DFT results

elementary step CCH2CHCC* + O* → CCHCHCC* + OH* on Ir(100) by rev-vdW-DF2 -> C-H distance in the transition state (breaking bond) 1.24 Å, H-O distance in the transition state (forming bond) 1.44 Å, magnitude of the transition state's imaginary frequency (rigid slab) 818 cm-1, net Bader charge on the adsorbate in the transition state -1.19 e, zero-point correction to the forward barrier -0.12 eV
H elimination from adsorbed Rh(hfac)(CO)2, Rh(hfac)(CO)2* → Rh(CF3C(O)CC(CF3)O)(CO)2* + H*, on Rh(111) at a CO precoverage of 5.7 nm⁻², 1.57 nm² cell, hfac: hexafluoroacetylacetonate by rev-vdW-DF2 (remark: the barrier may be too high, as the path starts above the reactants' lowest state) -> C-H distance in the transition state (breaking bond) 1.60 Å, magnitude of the transition state's imaginary frequency (rigid slab) 826 cm-1, net Bader charge on the adsorbate in the transition state -0.57 e, zero-point correction to the forward barrier -0.17 eV
CH3CH2CH2* → CH3CH2CH* + H* step on a θ-CuAl2(101) slab with mixed Al/Cu termination by rev-vdW-DF2 -> C-H distance in the transition state (breaking bond) 1.95 Å, magnitude of the transition state's imaginary frequency (rigid slab) 836 cm-1, net Bader charge on the adsorbate in the transition state -0.99 e, zero-point correction to the forward barrier -0.16 eV